Calculated properties

Formula & Symmetry & System & Theory & Remark & Result \\
\hline
Fe_6 cluster on monolayer WS$_{2}$ & - & lowest-energy 3D or upright configuration & r2SCAN+rVV10 & - & shortest Fe-Fe distance within the cluster 2.30 Å; shortest distance to a surface S atom 2.19 Å; net Bader charge on the cluster 1.20 e; net Hirshfeld spin moment on the cluster 17.9 μB; adhesion energy against the free cluster frozen in this shape (positive if bound) 2.74 eV \\
5-atom tin cluster on oxygen-covered Mo(110) (1/2 monolayer, three-fold hollows, 2×1) & - & best structure from the search, no reaction with the substrate & RPBE & the same calculation in r2SCAN+rVV10 missed its lab check; a larger cell may hold a lower, longer shape & binding energy per atom against isolated adatoms (positive if bound) -0.09 eV; energy to detach one atom as an isolated adatom 0.13 eV; binding energy per atom against free atoms (positive if bound) 2.72 eV; energy to split into adsorbed clusters of 3 and 2 atoms -0.25 eV \\
pre-reaction complex of the gas-phase protolysis TaBr$_{5}$ + PH$_{3}$ → Ta(PH$_{2}$)Br$_{4}$ + HBr & - & total electron spin 0 & ωB97X-D3(BJ) & - & H-Br distance (bond that the reaction forms) 3.23 Å; H-Br Mayer bond order (bond that the reaction forms) 0.00 \\
a single B adatom on bare Ge(100), with buckled dimers (p(2×2)) & - & - & r2SCAN+rVV10 & not checked against measurements; a lower site may have been missed; the adatom is metastable, as it's lower once it enters or rearranges the surface & adsorption energy from the free atom (negative if bound) -3.896 eV \\
the first transition state in the aqueous cleavage of the Si-N bond of SiF3-NHCH3 (a cluster model of SiCN) by OH⁻ & - & 3 further explicit waters, etchant at 1 mol/L, associative path; at this point: Si-O forms & ωB97M-V/SMD//B3LYP-D4 & - & Si-N Wiberg bond order (bond to the leaving group) 0.90; intrinsic atomic orbital charge on the central Si 2.04 e; intrinsic atomic orbital charge on the leaving N -0.91 e; Si-O Wiberg bond order (forming bond) 0.06 \\
orthorhombic Mo$_{2}$C (dimolybdenum carbide) & Pbcn, #60 & vacancy-assisted Bi migration, replacing molybdenum, paired with a molybdenum vacancy, with a < c < b & RPBE on r2SCAN geometries & not checked against measurements; the host rearranges differently round the pair and the lone vacancy & solute-vacancy binding energy (positive if they attract) 2.63 eV \\
bare CoSi2(111), ending in a Si-Co-Si trilayer & - & Ti atom (bonded to 4 O, and to Co of the surface) of intact adsorbed Ti(OMe)4, coverage 0.91 per nm² & PBEsol ΔSCF on r2SCAN+rVV10 geometries & not checked against measurements; less sure for a transition metal in a compound & core-level Ti 2p3/2 binding-energy shift (relative to Ti bonded to 4 O in gaseous Ti(OMe)4, after adding the adsorbate-free surface's work function) -1.35 eV \\
gas-phase dissociative electron attachment e⁻ + BMe3(PMe3) → BMe2(PMe3) + CH3⁻ & - & - & ωB97M-V//ωB97X-D3(BJ) & not checked against measurements & thermochemical threshold energy at 0 K 3.63 eV \\
substitutional P at the Si site near the interface between SiO$_{2}$ and the polar faces of 4H-SiC & - & 2.3 Å into the amorphous SiO2 from interface 2, the C face, (000-1), of 4H-SiC against SiO2, at a site bonded to 1 C + 3 O & TASK & one site in one model; its depth differs with its charge; the same calculation in HSE06 missed its lab check & transition level above valence band of 4H-SiC (+1/-1) 2.85 eV \\
cubic gallium phosphide & - & Rh substituting for Ga, most stable geometry for each charge state & HSE06 & not checked against measurements & change in formation energy at a hydrostatic volume change of -1.5% (charge +1, Fermi level at the valence band top) -31 meV; change in formation energy at a hydrostatic volume change of +1.5% (charge +1, Fermi level at the valence band top) 30 meV; change in formation energy at -2% biaxial strain in the (001) plane in the most favourable orientation (charge +1, Fermi level at the valence band top) -89 meV; change in formation energy at +2% biaxial strain in the (001) plane in the most favourable orientation (charge +1, Fermi level at the valence band top) 105 meV; change in formation energy at -1% strain under uniaxial stress along [110] in the most favourable orientation (charge +1, Fermi level at the valence band top) 29 meV; change in formation energy at +1% strain under uniaxial stress along [110] in the most favourable orientation (charge +1, Fermi level at the valence band top) -9 meV \\
zincblende gallium arsenide & - & Ag substituting for Ga, charge -1, spin 1/2, about C1 symmetry, nucleus: As with 4 Ga at 2.45 to 2.47 Å, 3.95 Å from the atom with the most spin & HSE06 & sensitive to the k-mesh; the isotropic part lacks core polarization; in a test radical the isotropic part was over 25% off the all-electron value & principal ⁷⁵As hyperfine value (smallest in size) 5.09 MHz; principal ⁷⁵As hyperfine value (middle in size) 5.88 MHz; principal ⁷⁵As hyperfine value (largest in size) 51.9 MHz \\
AlN, layered hexagonal, buckling suppressed by constraint, cation-site dopants Be (25%) and Ti (25%) & - & cell and ions relaxed to zero stress, single Al$_{24}$Be$_{12}$Ti$_{12}$N$_{48}$ SQS cell & HSE06 on r2SCAN+rVV10 geometries & not checked against measurements & highest filled level relative to the wurtzite phase's (aligned at the anions) 1.29 eV; lowest empty level relative to the wurtzite phase's (aligned at the anions) -0.40 eV \\
wurtzite gallium nitride & - & Fe substituting for Ga paired with Sc substituting for Ga, charge +1, spin 2, about C1 symmetry, nucleus: Ga with 4 N at 1.93 to 2.01 Å, 3.15 Å from the atom with the most spin & HSE06 & the isotropic part lacks core polarization & principal ⁶⁹Ga hyperfine value (smallest in size) 22.1 MHz; principal ⁶⁹Ga hyperfine value (middle in size) 22.3 MHz; principal ⁶⁹Ga hyperfine value (largest in size) 22.6 MHz \\
4H-silicon carbide & - & B substituting for Si paired with Mg substituting for Si, 4H polytype, charge -2, spin 1/2, on the quasi-cubic site of Si and the quasi-cubic site of Si, about C1 symmetry, nucleus: Si with 4 C at 1.87 to 1.90 Å, 1.87 Å from the atom with the most spin & PBEsol on HSE06 geometries & the isotropic part lacks core polarization & isotropic ²⁹Si hyperfine coupling a 22.3 MHz; axial ²⁹Si hyperfine coupling b (A∥ = a + 2b) 0.26 MHz \\
a-In–Ga–Zn–O with cation ratio In:Ga:Zn = 4:1:1 & - & Ga atom (bonded to 4 O; 3.01 Å from the defect) at an O vacancy holding one H (charge +1; as H on metal; the missing O was bonded to 4 In; nearest metals In at 2.1 Å, In at 2.3 Å, In at 2.5 Å, In at 2.6 Å and Ga at 3.3 Å) & LAK on r2SCAN geometries & such values missed their lab check; a learned potential made the glass & quadrupole coupling C_Q of ⁷¹Ga 13.4 MHz \\
the reaction Ni(iPr-dad)* → Ni* + iPr-dad* on Ni/Si-terminated NiSi(111) & - & iPr-dad: 1,4-diisopropyl-1,4-diazabutadiene & harmonic transition-state theory on rev-vdW-DF2 & this method missed its lab check on barriers; the surface itself rearranges; the saddle has no imaginary mode on a rigid slab & log10 of the backward rate constant in s⁻¹ (300 °C, per site at unit coverages) 0.3 \\